Simulation summary

[a mean-field microkinetic model on RPBE//rev-vdW-DF2 (worse than guessing on published processes)] NbSi2-on-NbSi2(10-12) thermal ALD (Si-terminated starting surface, NbCl5 pulse then SiH3Cl pulse), doses: 10 Pa for 2 s then 100 Pa for 10 s, with 5 s purges (remark: this model missed its lab check; some by-products' volatility is assumed; saturation is unsure, as dense layers rebuild the surface; a dose's limit may be the assumed depth at some temperatures): bottom of the ALD process temperature window, scan of 50–400 °C = 200 °C, upper temperature limit of the ALD window (scanned from 50 to 400 °C) = 400 °C
[a mean-field microkinetic model on RPBE//rev-vdW-DF2 (worse than guessing on published processes)] thermal ALD of Ru on Ru(10-15) from Ru(Me-amd)2(CO)2, then H2, doses: 10 Pa for 2 s then 100 Pa for 10 s, with 5 s purges, Me-amd: N,N'-dimethylacetamidinate (remark: this model missed its lab check; every site acts as a step edge in the model; the precursor already loosens a ligand as it lands; the model has no sink for the precursor's carbon, so any that stays limits growth; near this end, growth that counts as self-limited may still rise with the dose): bottom of the ALD process temperature window, scan of 50–400 °C = 200 °C
[a mean-field microkinetic model on rev-vdW-DF2 (worse than guessing on published processes)] thermal ALD of Rh on Rh(211) from Rh(cod)Cp, then H2O, doses: 10 Pa for 2 s then 100 Pa for 10 s, with 5 s purges, cod: 1,5-cyclooctadiene (remark: this model missed its lab check; every site acts as a step edge in the model; the precursor already loosens a ligand as it lands; the model has no sink for the precursor's carbon, so any that stays limits growth; rests on which adsorbates are assumed to crowd each other; the precursor may go on decomposing, so the real window may end far lower; the film may be impure): bottom of the ALD process temperature window, scan of 50–400 °C = 225 °C
[a mean-field microkinetic model on r2SCAN+rVV10//rev-vdW-DF2 (worse than guessing on published processes)] AB-type thermal ALD process (A = TiCl4, B = SiH3Cl) for TiSi2 on Si-terminated TiSi2(111) in the C54 structure, doses: 10 Pa for 2 s then 100 Pa for 10 s, with 5 s purges (remark: this model missed its lab check; some by-products' volatility is assumed; saturation is unsure, as dense layers rebuild the surface): bottom of the ALD process temperature window, scan of 50–400 °C = 375 °C, upper temperature limit of the ALD window (scanned from 50 to 400 °C) = 400 °C
[a mean-field microkinetic model on rev-vdW-DF2 (worse than guessing on published processes)] thermal ALD of Ir on Ir(211) using Ir(CH2CHCH2)3 and H2, doses: 10 Pa for 2 s then 100 Pa for 10 s, with 5 s purges (remark: this model missed its lab check; every site acts as a step edge in the model; the precursor already loosens a ligand as it lands; the model has no sink for the precursor's carbon, so any that stays limits growth; rests on which adsorbates are assumed to crowd each other; the precursor may go on decomposing, so the real window may end far lower; the film may be impure; near this end, growth that counts as self-limited may still rise with the dose): bottom of the ALD process temperature window, scan of 50–400 °C = 300 °C
[a mean-field microkinetic model on r2SCAN+rVV10//rev-vdW-DF2 (worse than guessing on published processes)] thermal ALD of Mo on Mo(110) using MoF5 and H2, doses: 10 Pa for 2 s then 100 Pa for 10 s, with 5 s purges (remark: this model missed its lab check; near this end, growth that counts as self-limited may still rise with the dose; near this end, a gap in growth may be false, as a full layer can jam in the model): bottom of the ALD process temperature window, scan of 50–400 °C = 300 °C
[a mean-field microkinetic model on r2SCAN+rVV10//rev-vdW-DF2 (worse than guessing on published processes)] thermal AB-cycle ALD of MoSi2 (A = MoF6, B = SiH3N(CH3)2) on Si-terminated tetragonal MoSi2(112), doses: 10 Pa for 2 s then 100 Pa for 10 s, with 5 s purges (remark: this model missed its lab check; some by-products' volatility is assumed; saturation is unsure, as dense layers rebuild the surface; a dose's limit may be the assumed depth at some temperatures): bottom of the ALD process temperature window, scan of 50–400 °C = 225 °C, upper temperature limit of the ALD window (scanned from 50 to 400 °C) = 400 °C